First-principles data

Q: What does r2SCAN ΔSCF give for the complex formed by Al substituting for Y and Al substituting for Y in cubic yttria (charge 0, on the Y site with 6 O at 2.25 to 2.33 Å and the Y site with 6 O at 2.28 Å, atom: O with 1 Al at 1.86 Å and 2 Y at 2.21 to 2.26 Å, 1.9 Å from the defect) (remark: such values missed their lab check)?
A: The O 1s core-level binding energy shift from the defect-free crystal is -0.45 eV, the initial-state O 1s binding-energy shift with respect to the pristine crystal is -0.57 eV and the screening contribution to the O 1s binding-energy shift with respect to the pristine crystal is 0.12 eV.

Task: estimate the PBEsol ΔSCF on r2SCAN+rVV10 geometries result for an O atom (bonded to C, and to Mg of the surface; one of 2 alike) of intact adsorbed CoCp(CO)2 on bare, unpassivated (100) MgO (surface coverage 0.71 nm⁻²) (remark: not checked against measurements; less sure, as electrons probably drifted into a level that the hole pulls down).
Answer: core-level O 1s binding-energy shift (relative to O bonded to C in gaseous CoCp(CO)2) -0.40 eV

Q: What does HSE06 ΔSCF give for an O atom (bonded to 3 Al at 1.73 to 1.89 Å; 1.8 Å from the defect's centre; 3.1 Å into the amorphous Al2O3 from the interface) at an O vacancy (charge +2; 1.9 Å into the amorphous Al2O3 from the interface) in a stack of non-crystalline HfO₂ layer over a non-crystalline Al₂O₃ underlayer (remark: atoms' shifts narrowly missed their lab check; one small model of the interface; includes a wider rearrangement of the stack)?
A: The O 1s XPS peak shift toward higher binding energy from the average position inside the amorphous Al₂O₃ before the defect is introduced is 0.68 eV.

Q: What does r2SCAN ΔSCF on HSE06 geometries give for an O atom (bonded to 3 Al at 1.77 to 1.97 Å; 2.3 Å from the defect's centre; 5.2 Å into the amorphous Al2O3 from the interface) at an O vacancy (charge +2; 6.7 Å into the amorphous Al2O3 from the interface) in a stack of Al2O3 on Si(001) (remark: atoms' shifts narrowly missed their lab check; one small model of the interface; includes a wider rearrangement of the stack; atoms move off their sites)?
A: The defect-induced shift in the O 1s binding energy of the same atom is 0.71 eV.

Task: estimate the HSE06 ΔSCF on r2SCAN geometries result for an O atom (of a hydroxyl; neighbours In at 2.18 Å (which has 6 O), In at 2.20 Å (5 O), In at 2.33 Å (6 O); H at 0.971 Å; 0.97 Å from the defect) at interstitial H (charge +1; as a hydroxyl; nearest metals In at 2.7 Å, In at 2.7 Å, In at 2.8 Å, Ga at 3.1 Å and In at 3.5 Å) in In-Ga-O in the amorphous phase (In:Ga at. ratio 3:1) (remark: a learned potential made the glass; without the cell's charged background, about 0.2 eV higher per unit of positive charge).
Answer: ΔBE(O 1s) relative to the O mean in the defect-free film 2.10 eV

Task: estimate the HSE06 ΔSCF on r2SCAN geometries result for an O atom (neighbours Zn at 1.88 Å (which has 4 O), In at 2.10 Å (5 O), In at 2.14 Å (6 O); 2.38 Å from the defect) at an O vacancy with one H 3.4 Å away (charge -1; as H on metal; the missing O was bonded to 2 In, 1 Ga and 1 Zn; the metals nearest to the vacant site are In at 1.9 Å, In at 1.9 Å, In at 2.5 Å, Zn at 2.5 Å and Ga at 3.3 Å) in amorphous oxide with a metal composition of In:Ga:Zn = 3:1:1 (remark: not checked against measurements; a learned potential made the glass; metals trap two of the electrons, and in HSE06 such forms are almost never as stable as charge +1; without the cell's charged background, about 0.2 eV higher per unit of positive charge).
Answer: ΔBE(O 1s) relative to the O mean in the defect-free film -1.56 eV

Q: What does PBEsol ΔSCF on r2SCAN+rVV10 geometries give for an O atom (in C2H3O2; bonded to C; accepting an H bond from O) of reacted acetic acid (split into C2H3O2 (on Al) and H (on O)) on bare non-crystalline Al₂O₃ (surface coverage 0.90 nm⁻²) (remark: not checked against measurements; one small patch, and a learned potential made the glass; other products may be lower)?
A: The O 1s core-electron binding energy shift (ΔCEBE) relative to O bound to C in an isolated AcOH molecule is -0.63 eV.

Q: What does r2SCAN ΔSCF give for an O atom (of a hydroxyl; neighbours In at 2.18 Å (which has 5 O), In at 2.21 Å (5 O); H at 0.970 Å; 0.97 Å from the defect) at interstitial H (charge -1; as a hydroxyl; nearest metals Ga at 2.3 Å, In at 2.5 Å, In at 2.5 Å, In at 2.8 Å and Ga at 3.1 Å) in In-Ga-O in the amorphous phase (In:Ga at. ratio 1:2) (remark: a learned potential made the glass; metals trap two of the electrons, and in HSE06 such forms are almost never as stable as charge +1; includes a lasting rearrangement of the glass; without the cell's charged background, about 0.2 eV higher per unit of positive charge)?
A: The ΔBE(O 1s) relative to the O mean in the defect-free film is 0.36 eV.

Q: What does LAK ΔSCF on r2SCAN geometries give for an O atom (neighbours Ga at 1.82 Å (which has 4 O), Zn at 1.95 Å (4 O), In at 2.10 Å (6 O); 3.83 Å from the defect) at an O vacancy holding one H (charge -1; as H on metal; the missing O was bonded to 1 In and 2 Ga; nearest metals Ga at 1.8 Å, In at 2.4 Å, Ga at 2.8 Å, In at 3.4 Å and Ga at 3.5 Å) in amorphous oxide with a metal composition of In:Ga:Zn = 3:2:1 (remark: not checked against measurements; a learned potential made the glass; it may ionize in a larger cell; metals trap two of the electrons, and in HSE06 such forms are almost never as stable as charge +1; without the cell's charged background, about 0.2 eV higher per unit of positive charge)?
A: The ΔBE(O 1s) relative to the O mean in the defect-free film is 0.08 eV.

Task: estimate the RPBE ΔSCF on r2SCAN+rVV10 geometries result for an O atom (in Cl3OW; bonded to W) of reacted WOCl4 (split into Cl3OW (on Ir and O) and Cl (on Ir)) on Ir(111) slab with a p(2×2) array of O adatoms in threefold fcc positions (¼ monolayer) (surface coverage 0.98 nm⁻²) (remark: not checked against measurements; other products may be lower).
Answer: O 1s BE shift (after adding the work function of the surface without adsorbates, reference: O attached to W in WOCl₄ vapor) -2.86 eV

Q: What does HSE06 ΔSCF on r2SCAN geometries give for an O atom (neighbours Ga at 1.78 Å (which has 4 O), Ga at 1.79 Å (4 O); 3.28 Å from the defect) at an O vacancy holding one H (charge -1; as H on metal; the missing O was bonded to 2 Ga and 1 Zn; nearest metals Ga at 1.6 Å, Zn at 2.0 Å, Ga at 2.9 Å, Zn at 3.0 Å and Zn at 3.3 Å) in Ga-Zn-O in the amorphous phase (Ga:Zn at. ratio 1:5) (remark: not checked against measurements; a learned potential made the glass; metals trap two of the electrons, and in HSE06 such forms are almost never as stable as charge +1; without the cell's charged background, about 0.2 eV higher per unit of positive charge)?
A: The ΔBE(O 1s) relative to the O mean in the defect-free film is -0.25 eV.

Task: estimate the r2SCAN ΔSCF on HSE06 geometries result for an O atom (bonded to 4 Zr at 2.07 to 2.78 Å; 3.1 Å from the defect's centre; 5.9 Å into the amorphous ZrO2 from the other interface) at an O vacancy (charge +2; 5.7 Å into the amorphous ZrO2 from the interface) in a stack of non-crystalline ZrO₂ layer over a non-crystalline Al₂O₃ underlayer (remark: atoms' shifts narrowly missed their lab check; one small model of the interface; includes a wider rearrangement of the stack).
Answer: defect-induced shift in the O 1s binding energy of the same atom 0.74 eV

Q: What does HSE06 ΔSCF on r2SCAN+rVV10 geometries give for an O atom (in COS; bonded to C, and to Si of the surface; accepting an H bond from O) of reacted COS (turned into C2H3OS (with CH3 from the slab, on Si)) on α-cristobalite SiO₂(101) with OSiMe3 and OH coverages of 2.4 and 2.4 nm⁻² (surface coverage 0.61 nm⁻²) (remark: not checked against measurements; one of several forms of this termination; other products may be lower)?
A: The O 1s core-electron binding energy shift (ΔCEBE) relative to O bound to C in an isolated COS molecule is -2.58 eV.

Q: What does LAK ΔSCF on r2SCAN geometries give for an O atom (of a hydroxyl; neighbours Ga at 1.89 Å (which has 4 O), Ga at 2.10 Å (6 O); H at 0.967 Å; 0.97 Å from the defect) at interstitial H (charge -1; as a hydroxyl; nearest metals Ga at 2.4 Å, Ga at 2.5 Å, Ga at 2.8 Å, Ga at 3.0 Å and Ga at 3.2 Å) in Ga-Zn-O in the amorphous phase (Ga:Zn at. ratio 5:1) (remark: a learned potential made the glass; metals trap two of the electrons; includes a lasting rearrangement of the glass; without the cell's charged background, about 0.2 eV higher per unit of positive charge)?
A: The ΔBE(O 1s) relative to the O mean in the defect-free film is 0.83 eV.

Q: What does LAK ΔSCF on r2SCAN geometries give for an O atom (neighbours Zn at 1.92 Å (which has 3 O), Zn at 1.93 Å (4 O), Zn at 1.97 Å (4 O), Zn at 2.13 Å (5 O); 3.31 Å from the defect) at an O vacancy (charge +2; the missing O was bonded to 1 In and 3 Zn; nearest metals Zn at 2.3 Å, In at 2.4 Å, Zn at 2.8 Å, Zn at 2.9 Å and Zn at 3.0 Å) in In-Zn-O in the amorphous phase (In:Zn at. ratio 1:2) (remark: not checked against measurements; a learned potential made the glass; without the cell's charged background, about 0.2 eV higher per unit of positive charge)?
A: The ΔBE(O 1s) relative to the O mean in the defect-free film is 0.49 eV.

Q: What does r2SCAN ΔSCF give for an O atom (neighbours Ga at 1.83 Å (which has 4 O), Zn at 1.89 Å (3 O), Zn at 2.06 Å (4 O); 3.32 Å from the defect) at an O vacancy (charge 0; the missing O was bonded to 2 Ga and 1 Zn; nearest metals Ga at 1.2 Å, Ga at 1.5 Å, Zn at 2.7 Å, Ga at 3.5 Å and Zn at 3.6 Å) in Ga-Zn-O in the amorphous phase (Ga:Zn at. ratio 2:1) (remark: not checked against measurements; a learned potential made the glass; includes a lasting rearrangement of the glass)?
A: The ΔBE(O 1s) relative to the O mean in the defect-free film is -0.51 eV.

Q: What does HSE06 ΔSCF give for an O atom (bonded to 3 Hf at 2.02 to 2.07 Å; 2.3 Å from the defect's centre; 6.0 Å into the monoclinic HfO2 from the interface) at interstitial H (charge -1; 4.5 Å into the monoclinic HfO2 from the interface) in a stack of interface model of monoclinic HfO₂(001) on a-SiO₂ (remark: atoms' shifts narrowly missed their lab check; one small model of the interface)?
A: The defect-induced shift in the O 1s binding energy of the same atom is -0.20 eV.

Q: What does r2SCAN ΔSCF on r2SCAN+rVV10 geometries give for an O atom (in C5HF6O2, which has no bond to the surface; bonded to C; accepting an H bond from N; one of 2 alike) of reacted hexafluoroacetylacetone (enol) (split into C5HF6O2 (with no bond to the surface) and H (on N)) on GaN(0001) with 0.75 ML NH₂ and 0.25 ML NH₃ together capping every top Ga atom (surface coverage 0.95 nm⁻²) (remark: not checked against measurements; the slab has an unscreened polarization field; other products may be lower)?
A: The O 1s chemical shift relative to O bonded to C in gas-phase Hhfac is -3.66 eV, the initial-state part of the O 1s shift (relative to O bonded to C in gaseous Hhfac) is -2.39 eV and the final-state shift ΔEf of the O 1s level relative to O bonded to C in gaseous 1,1,1,5,5,5-hexafluoro-2,4-pentanedione is -1.27 eV.

Q: What does PBEsol ΔSCF on HSE06 geometries give for an O atom (bonded to 2 Si at 1.62 to 1.63 Å with an angle of 168°; 2.2 Å from the defect's centre; 3.1 Å into the amorphous SiO2 from the interface) at an O vacancy (charge 0; 1.0 Å into the amorphous SiO2 from the interface) in a stack of SiO₂ film on the Si(111) substrate (remark: atoms' shifts narrowly missed their lab check; one small model of the interface)?
A: The defect-induced shift in the O 1s binding energy of the same atom is -0.24 eV, the ΔEB^initial(O 1s) vs. the same atom without the defect is 0.13 eV and the final-state component of the O 1s CLS vs. the same atom in the defect-free cell is -0.37 eV.

Q: What does PBEsol ΔSCF on r2SCAN+rVV10 geometries give for an O atom (bonded to H and C, and to 2 La of the surface) of intact adsorbed HCOOH on pristine (0001) facet of hexagonal-phase La₂O₃ (surface coverage 0.83 nm⁻²) (remark: its lab check passed, but had no case like this; the substrate's O line converged slowly; at best metastable, as a reacted form is lower; a bond of the surface opens; a little less sure, as it converged slowly)?
A: The O 1s binding energy shift relative to the substrate peak is 3.61 eV.

Task: estimate the HSE06 ΔSCF on r2SCAN geometries result for an O atom (of a hydroxyl; neighbours In at 2.11 Å (which has 5 O), In at 2.12 Å (6 O); H at 0.973 Å; 0.97 Å from the defect) at interstitial H (charge +1; as a hydroxyl; nearest metals In at 2.7 Å, In at 2.7 Å, In at 2.8 Å, Ga at 3.0 Å and Ga at 3.4 Å) in In-Ga-O in the amorphous phase (In:Ga at. ratio 1:1) (remark: a learned potential made the glass; without the cell's charged background, about 0.2 eV higher per unit of positive charge).
Answer: ΔBE(O 1s) relative to the O mean in the defect-free film 1.17 eV

Task: estimate the r2SCAN ΔSCF result for an O atom (neighbours Zn at 2.04 Å (which has 5 O), In at 2.10 Å (5 O), In at 2.18 Å (5 O), In at 2.28 Å (5 O); 2.36 Å from the defect) at an O vacancy (charge +2; the missing O was bonded to 4 In; nearest metals In at 2.3 Å, In at 2.4 Å, In at 2.5 Å, In at 2.6 Å and Ga at 3.5 Å) in amorphous oxide with a metal composition of In:Ga:Zn = 3:1:2 (remark: not checked against measurements; a learned potential made the glass; without the cell's charged background, about 0.2 eV higher per unit of positive charge).
Answer: ΔBE(O 1s) relative to the O mean in the defect-free film 0.49 eV

Task: estimate the r2SCAN ΔSCF result for an O atom (neighbours Ga at 1.83 Å (which has 4 O), Ga at 1.87 Å (4 O), Ga at 2.18 Å (6 O); 2.01 Å from the defect) at an O vacancy (charge +2; the missing O was bonded to 2 Ga and 1 Zn; nearest metals Zn at 1.6 Å, Ga at 2.2 Å, Ga at 2.6 Å, Zn at 3.2 Å and Ga at 3.3 Å) in amorphous Ga-Zn oxide (Ga:Zn = 1:1) (remark: not checked against measurements; a learned potential made the glass; includes a lasting rearrangement of the glass; without the cell's charged background, about 0.2 eV higher per unit of positive charge).
Answer: ΔBE(O 1s) relative to the O mean in the defect-free film 0.38 eV

Task: estimate the PBEsol ΔSCF on r2SCAN geometries result for the complex formed by Ca substituting for Hf and Cu at an interstitial site in monoclinic hafnia (charge +1, atom: O with 1 Cu at 1.82 Å, 2 Hf at 2.11 to 2.19 Å and 1 Ca at 2.32 Å, 1.8 Å from the defect) (remark: such values missed their lab check; less sure, as charge may have moved towards the hole).
Answer: O 1s BE shift referenced to the same crystallographic site in the pristine host 0.62 eV and O 1s core-level binding energy shift relative to the average over O sites in the perfect crystal 0.38 eV

Q: What does RPBE ΔSCF on r2SCAN+rVV10 geometries give for an O atom (bonded to C and Ru; O-C 1.27 Å, O-Ru 2.05 Å) of intact adsorbed Ru(acac)3 on clean Ru(0001) (surface coverage 0.63 nm⁻²) (remark: not checked against measurements; partly dissociated, with a bond stretched by over 18%; a charge-transfer final state, so the main line may lie higher)?
A: The shift in O 1s core ionisation energy (binding energy plus adsorbate-free surface work function) relative to oxygen attached to 2 H in H₂O gas is -3.71 eV.

Task: estimate the r2SCAN ΔSCF on HSE06+D3(BJ) geometries result for an O atom (bonded to 3 Hf at 1.98 to 2.18 Å; 5.1 Å from the defect's centre; 3.3 Å into the amorphous HfO2 from the interface) at a Se vacancy with added 2 F (charge -1; spin moment 1 μB; 1.3 Å into the monolayer WSe2 from the interface) in a stack of amorphous HfO₂ on single-layer WSe₂ (remark: atoms' shifts narrowly missed their lab check; one small model of the interface; the mean of any spin-split line).
Answer: defect-induced shift in the O 1s binding energy of the same atom -0.66 eV

Q: What does LAK ΔSCF on r2SCAN geometries give for an O atom (neighbours Zn at 1.98 Å (which has 4 O), In at 2.17 Å (5 O), In at 2.21 Å (6 O), In at 2.32 Å (6 O); 2.87 Å from the defect) at interstitial H (charge -1; as H on metal; nearest metals In at 1.8 Å, Zn at 2.2 Å, Zn at 2.5 Å, In at 2.7 Å and In at 3.0 Å) in In-Zn-O in the amorphous phase (In:Zn at. ratio 2:1) (remark: not checked against measurements; a learned potential made the glass; usually not the lowest form at this charge; includes a lasting rearrangement of the glass; without the cell's charged background, about 0.2 eV higher per unit of positive charge)?
A: The ΔBE(O 1s) relative to the O mean in the defect-free film is -0.03 eV.

Task: estimate the HSE06 ΔSCF on r2SCAN geometries result for an O atom (neighbours Zn at 1.92 Å (which has 4 O), Zn at 1.98 Å (4 O), In at 2.12 Å (5 O), In at 2.53 Å (5 O); 2.38 Å from the defect) at an O vacancy with one H 4.1 Å away (charge -1; as H on metal; the missing O was bonded to 2 In and 2 Zn; the metals nearest to the vacant site are Zn at 1.6 Å, In at 1.8 Å, In at 2.5 Å, In at 3.1 Å and Zn at 3.3 Å) in In-Zn-O in the amorphous phase (In:Zn at. ratio 1:1) (remark: not checked against measurements; a learned potential made the glass; metals trap two of the electrons, and in HSE06 such forms are almost never as stable as charge +1; without the cell's charged background, about 0.2 eV higher per unit of positive charge).
Answer: ΔBE(O 1s) relative to the O mean in the defect-free film -0.55 eV

Task: estimate the HSE06 ΔSCF result for an O atom (bonded to 1 H at 0.97 Å and 3 Hf at 2.21 to 2.41 Å; bonded to the added H; 2.9 Å into the amorphous HfO2 from the interface) at interstitial H (charge +1; 3.3 Å into the amorphous HfO2 from the interface) in a stack of amorphous HfO2 on amorphous InGaZnO4 (remark: atoms' shifts narrowly missed their lab check; one small model of the interface).
Answer: defect-induced shift in the O 1s binding energy of the same atom 2.23 eV

Task: estimate the HSE06 ΔSCF on r2SCAN geometries result for an O atom (of a hydroxyl; neighbours In at 2.11 Å (which has 6 O), In at 2.29 Å (6 O), In at 2.38 Å (6 O); H at 0.980 Å; 0.98 Å from the defect) at interstitial H (charge +1; as a hydroxyl; nearest metals In at 2.4 Å, In at 2.6 Å, In at 2.7 Å, Ga at 2.8 Å and Ga at 2.8 Å) in amorphous oxide with a metal composition of In:Ga:Zn = 4:1:1 (remark: a learned potential made the glass; includes a lasting rearrangement of the glass; without the cell's charged background, about 0.2 eV higher per unit of positive charge).
Answer: ΔBE(O 1s) relative to the O mean in the defect-free film 1.15 eV

Task: estimate the r2SCAN ΔSCF result for the complex formed by P substituting for Si and an O vacancy in tetragonal zirconium silicate (space group No. 141) (charge +1, atom: O with 1 P at 1.60 Å and 2 Zr at 2.28 Å, 1.6 Å from the defect) (remark: such values missed their lab check).
Answer: O 1s core-level binding energy shift from the defect-free crystal 0.61 eV, initial-state O 1s binding-energy shift with respect to the pristine crystal 0.87 eV and screening contribution to the O 1s binding-energy shift with respect to the pristine crystal -0.26 eV

Q: What does LAK ΔSCF on r2SCAN geometries give for an O atom (neighbours In at 2.00 Å (which has 5 O), In at 2.07 Å (5 O), In at 2.12 Å (5 O)) in amorphous In2O3 (defect-free, quenched sample 5) (remark: not checked against measurements; a learned potential made the glass)?
A: The ΔBE(O 1s) relative to the O mean in the defect-free film is -0.06 eV.